Computed values

[DD-r²SCANH] monoclinic NaScTi2O6 (P21/m, monoclinic): excess of the least direct gap over the band gap by DD-r2SCANH = 0.00 eV
[DD-r²SCANH with spin-orbit coupling] Mg2HgZnTe4 (I-4): excess of the least direct gap over the band gap by DD-r2SCANH = 0.00 eV
[DD-r²SCANH with spin-orbit coupling] cubic Cs2AlRe(CN)6 (Fm-3m, cubic): excess of the least direct gap over the band gap by DD-r2SCANH = 0.35 eV
[DD-r²SCANH] tetragonal vanadyl phosphate (P4/n, tetragonal): excess of the least direct gap over the band gap by DD-r2SCANH = 0.07 eV
[DD-r²SCANH with spin-orbit coupling] rhombohedral MgZnTeSe (R3m, rhombohedral): excess of the least direct gap over the band gap by DD-r2SCANH = 0.00 eV
[DD-r²SCANH with spin-orbit coupling] cubic Na3SbTe3 (P213, cubic): excess of the least direct gap over the band gap by DD-r2SCANH = 0.02 eV
[DD-r²SCANH with spin-orbit coupling] orthorhombic germanium disulfide (Cmc21, orthorhombic): excess of the least direct gap over the band gap by DD-r2SCANH = 0.05 eV
[DD-r²SCANH with spin-orbit coupling] Mg2In4Se3S5 (R3m): excess of the least direct gap over the band gap by DD-r2SCANH = 0.00 eV